[GGA-PBE] Ta4WReB4 (P4/m, no. 83): formation energy from the elements = -0.69 eV atom⁻¹
[r²SCAN] LuHf2TaO8 (P2/c, no. 13): magnetic moment per atom = 0.00 Bohr magnetons per atom